compound; symmetry; theory; result
ZrZn2Al; P4/mmm; r²SCAN; magnetization M 0.00 μB/atom
CaPdF4; I4/mcm; r²SCAN; "wave-like tunneling fraction of the lattice thermal conductivity at room temperature calculated with r2SCAN 7 %; κL,max/κL,min at room temperature (r2SCAN, BTE) 1.29; lowest directional κL at room temperature (r2SCAN, phonon BTE) 5.56 W m-1 K-1; mean relative phonon linewidth at room temperature (r2SCAN) 2.5 %; largest principal value of the r2SCAN BTE lattice thermal conductivity tensor at room temperature 7.18 W m-1 K-1; cutoff MFP giving half of the total lattice thermal conductivity at room temperature by the BTE with the r2SCAN meta-GGA 25.4 nm"